Calculated properties

PBE0 gives NbOCl$_3$·H$_2$O [P2$_1$/m] a formation energy from the elements of -1.6 eV per atom.